According to GGA-PBEsol, 6H-SiC in No. 186 (started as P63mc (form 2)) has an energy relative to the P63mc (form 1) phase of 0.18 meV per atom.
According to GGA-PBEsol, wurtzite ZnS (started as wurtzite) has an energy relative to the P63mc (form 1) phase of 1.98 meV per atom.